We ran DFT (r2SCAN) on CdTi9S16 in P-3m1, no. 164 and found that its energy of formation is -1.51 eV per atom.